First-principles data

Crystal; Case; Theory; Remark; Si 2p chemical shift relative to the same atom in the absence of the defect [eV]
atomistic model 3 of SiO2 on the basal planes of 4H-SiC; "Si atom (bonded to 1 H at 1.81 Å and 3 C at 1.84 to 1.86 Å; bonded to the added H; 5.9 Å into the 4H-SiC from the interface at the Si face (0001) of 4H-SiC) at interstitial H (charge +1; 4.5 Å into the 4H-SiC from the interface at the Si face (0001) of 4H-SiC) in a stack"; HSE06 ΔSCF; "atoms' shifts narrowly missed their lab check; one small model of the interface; the frozen core made Si's shifts 12% too large in test molecules"; 1.11